Simulation summary

Compound & Symmetry & Case & Method & Remark & Binding energy E$_{b}$ of the defect pair (negative for attraction) [eV] \\
\hline
Rb$_{9}$BaCu$_{2}$Sb$_{4}$ & P1 & intermediate pair & PBEsol & doubtful: the reference from which the result counts may be unsound & -0.624 \\
Hg2B23P10As10Sb5 & P1 & middle pair & LDA & doubtful: it includes the strain energy of another functional's geometry & -0.762 \\